formula & theory & remark & thermochemical threshold energy at 0 K [eV] \\
\hline
the gas-phase dissociative electron attachment e⁻ + AlH3 → AlH2⁻ + H & CCSD(T)//ωB97X-D3(BJ) & not checked against measurements & 2.48 \\
electron-capture-induced dissociation of vapor-phase In(SH) into SH and In⁻ & PBE0-D3(BJ)//ωB97X-D3(BJ) & not checked against measurements; an atom's spin-orbit lowering may be too small & 2.82 \\
the gas-phase dissociative electron attachment e⁻ + IrBr2 → IrBr + Br⁻ & ωB97M-V//ωB97X-D3(BJ) & not checked against measurements & 0.04 \\
the gas-phase dissociative ionization e⁻ + VO(OMe) → VO + OCH3⁺ (rearranged) + 2 e⁻ & B2GP-PLYP-D3(BJ)//ωB97X-D3(BJ) & not checked against measurements & 11.17 \\